Computed values

Formula; System; Functional; Remark; Result
reaction of adsorbed MoO(OH)Cl2 with adsorbed H to give adsorbed MoOCl2 and H2O on the Si-terminated hexagonal MoSi2(10-11) surface; -; harmonic transition-state theory on optB88-vdW//rev-vdW-DF2; the same calculation in rev-vdW-DF2 missed its lab check on barriers; "log10 of the forward rate coefficient in s⁻¹ per surface site at 200 °C, for unit coverages of the reactants -4.4; log10 of the forward rate coefficient in s⁻¹ per surface site at 300 °C, for unit coverages of the reactants -1.3; log10 of the forward rate coefficient in s⁻¹ per surface site at 400 °C, for unit coverages of the reactants 0.8; log10(k_rev/s⁻¹) at 300 °C, per site at unit coverages 2.2"
WOCl4 adsorbed on clean Ge(100)-(2×2), primitive cell, buckled dimers; coverage 0.78 per nm², reacted: split into WOCl3 (on Ge) and Cl (on Ge), 1 W-Cl bond opened; RPBE-D3//r2SCAN+rVV10; "the same calculation in r2SCAN+rVV10 missed its lab check; other products may be lower"; energy of reactive adsorption from the gas phase, negative for exothermic adsorption -2.08 eV
single Au atom on free-standing 1L 1H-MoS2 with one S vacancy in the upper face at ε = +4% (biaxial tension); -; HSE06+rVV10 on r2SCAN+rVV10 geometries; the same calculation in r2SCAN+rVV10 missed its lab check; "E_sheet + E_free atom − E_sheet+atom at the most stable site 3.85 eV; saddle-point energy for permeation relative to the free atom -0.36 eV; ΔE at the most stable site, relative to an adatom on the defect-free sheet -3.02 eV; energy relative to an adatom on the pristine sheet at the transition state for passing through 0.47 eV"
clean copper (111) surface; "reaction Ru(EtCp)2 → C14H17Ru* + H* (by C-H scission; Ru(EtCp)2 = bis(ethylcyclopentadienyl)ruthenium) at a full inhibitor layer of trichloro(propyl)silane (bound by Si(nPr)Cl3 → SiC3H7Cl2* + Cl*; 2.0 per nm²), cell footprint 1.48 nm²"; r2SCAN+rVV10; "not checked against measurements; an unconfirmed saddle; the inhibitors move aside, over an unknown barrier"; "ΔETS (vs. separated reactants) 0.65 eV; activation barrier from the adsorbed state 1.50 eV; ETS(inhibited) − ETS(uninhibited), each at its best site 0.69 eV"